Computed values

According to r²SCAN, Co3Cu3Se8 (R-3m) has a CIELAB lightness L* of 75, an a* value of -5, a CIELAB b* of 6 and a C* (CIELAB color) of 8. According to r²SCAN, Ag5Ga5Sr2 (Pmmm) has a CIELAB lightness L* of 83, an a* value of -2, a CIELAB b* of 1 and a C* (CIELAB color) of 2. According to r²SCAN, SrScCu10 (Pmmm) has a CIELAB lightness L* of 80, an a* value of 3, a CIELAB b* of 5 and a C* (CIELAB color) of 6. According to r²SCAN, BaGe2Mg2 (I4/mmm) has a CIELAB lightness L* of 75, an a* value of 1, a CIELAB b* of -1 and a C* (CIELAB color) of 2. At the r²SCAN+rVV10 level, La3NRhTe (P21/m) shows a CIELAB lightness L* of 65, an a* value of 1, a CIELAB b* of -4 and a C* (CIELAB color) of 4. According to r²SCAN, CaZn3Zr2 (P4/mmm) has a CIELAB lightness L* of 77, an a* value of -2, a CIELAB b* of 1 and a C* (CIELAB color) of 3. According to r²SCAN, Ca2CoLa6Ru (Fm-3m) has a CIELAB lightness L* of 78, an a* value of -1, a CIELAB b* of -1 and a C* (CIELAB color) of 1. At the r²SCAN level, Al3IrRh2Zr3 (P-62m) shows a CIELAB lightness L* of 78, an a* value of 1, a CIELAB b* of 1 and a C* (CIELAB color) of 2. At the r²SCAN level, CIn2Ni6 (P4/mmm) shows a CIELAB lightness L* of 76, an a* value of 0.00, a CIELAB b* of 12 and a C* (CIELAB color) of 12. At the r²SCAN+rVV10 level, Bi4Ti (Ibam) shows a CIELAB lightness L* of 82, an a* value of 0.00, a CIELAB b* of 2 and a C* (CIELAB color) of 2. At the r²SCAN level, Ir4MgTi3 (R-3m) shows a CIELAB lightness L* of 76, an a* value of 0.00, a CIELAB b* of -3 and a C* (CIELAB color) of 3. According to r²SCAN, AgCuS4 (P2/c) has a CIELAB lightness L* of 54, an a* value of 22, a CIELAB b* of 2 and a C* (CIELAB color) of 22.